| crystal | case | theory | remark | final kinetic energy of the scattered He atom [eV] | fraction of incident energy retained by the reflected He [%] | exit angle of the scattered He from the surface normal [°] | He scattering angle on reflection (0 = undeflected) [°] |
|---|---|---|---|---|---|---|---|
| clean W(100) | one impact of a neutral 15 eV He atom, incident along the normal, on a line that passes 1.08 Å from W at the top and 1.44 Å from W 1.5 Å below the top, slab at 0 K | r²SCAN molecular dynamics | not checked against measurements; one trajectory, not a mean | 12.30 | 82.0 | 29 | 151 |